Calculated properties

[r2SCAN+rVV10] amorphous SiO2 with 4.1 OH per nm², C atom (in a molecule with no bond to the surface; bonded to 2 H, N and C; one of 2 alike) of intact adsorbed trimethyl(pyrrolidino)silane, coverage 0.69 per nm² (remark: one small patch, and a learned potential made the glass; the surface is metastable, as it has a lower form; at best metastable, as a reacted form is lower): bond distance R(C–H) = 1.09 Å, bond distance R(C–N) = 1.50 Å, r(C-C) = 1.54 Å, height above the topmost non-hydrogen atom of the adsorbate-free surface = -0.1 Å